{"compound": "tetragonal (P42/nmc) HfO2 co-doped with 3.12 at.% Al and 3.12 at.% V (cation basis)", "system": "fully relaxed, single Hf30AlVO64 SQS", "method": "r2SCAN+rVV10", "remark": "the tetragonal cell is distorted, and is tetragonal only on average", "d_mean(Al), bond length [angstrom]": 1.855}